DFT results

We ran the study of doping limits (r²SCAN, against HSE06's band edges) on RaY2Se4 (No. 62) and found that its p-type Fermi-level pinning energy above the valence-band maximum is -0.45 eV, its E$_C$ − E$_F$ at the n-type doping limit is -0.88 eV and its larger of the n-type and p-type doping limits is -0.45 eV.
We ran r2SCAN meta-GGA on Cu$_7$Se$_4$ (copper selenide) (I4$_1$) and found that its E$_f$ is -0.14 eV/atom.
When Li2TiB4 (R-3m) is calculated with r2SCAN meta-GGA, the calculated band-gap energy is 0.00 eV.
We ran r2SCAN meta-GGA on CsTa10Nb4W12S4 (P4/mmm) and found that its average surface energy of the equilibrium crystal shape is 0.63 J/m2, its largest {hkl} Wulff area fraction is 81 %, its flatness of the equilibrium crystal habit is 8.16, its degree of elongation of the equilibrium particle shape is 1 and its equilibrium morphology sphericity is 0.48.